Computed values

[r²SCAN] Sc2GaSn3(001) [I41/amd], 22.6 Å thick: mean nearest-neighbour (NN) spacing = 2.959 Å, distance between the top and bottom atomic planes of the slab = 20.93 Å, minimum nearest-neighbour distance = 2.938 Å
[HSE06] K5AuO2Te [P4/mmm]: bulk elastic modulus = 24 GPa
[WC] TiNbGe [P-62m], (10-10) surface, 5.9 Å film: density of states N(E) averaged over approximately E_F ± 0.2 eV = 1.278 states/eV per atom
[r²SCAN] MnGa5 [I4/mcm], Zn substituting for Ga (9-fold site), 1 in 20: a = 6.420 Å, lattice constant c = 9.748 Å, mean dopant-site bond length (CN = 9) = 2.748 Å, volumetric strain based on volume per atom = -0.018 %
[PBEsol] wolframite-type ScTaO4 [P2/c], Br_{O} (next to 2 Sc and 1 Ta), 1 out of 16 (remark: doubtful: differences from other cells or methods may come from unequal k-meshes, smearings or other settings): largest on-site spin moment = 0.237 μ_B
[LDA] Au4Zn3In [P4/mmm], neutral V_{Zn} (site 2 of 3), 32-atom supercell, elemental reference states (remark: doubtful: it includes the strain energy of another functional's geometry): formation energy = 1.25 eV
[MS-B86bl] MgScCu2(10-10) [P63/mmc], 3.8 Å thick (remark: doubtful: it includes the strain energy of another functional's geometry): surface energy per unit area = 1.59 J m-2
[PBEsol] Ca2Sc2AlZn7 [P21], middle dopant pair (remark: doubtful: the average over energy may be far from the value at the Fermi level itself, and can even change the other way): density of states N(E) averaged over approximately E_F ± 0.4 eV = 0.574 states/eV per atom
[LDA] Zn2GaPN4 [I-4]: theoretical minimum direct band gap = 3.056 eV
[MS0] CaBi2F8(101) [I4/mmm], 10.0 Å thick: ionization potential = 7.95 eV
[HSE06] La2PtCuGe4 [Amm2]: density of states N(E) averaged over approximately E_F ± 0.2 eV = 0.266 states/eV per atom
[HSEsol] Mg6S4TeSe [P1]: theoretical bandgap = 3.33 eV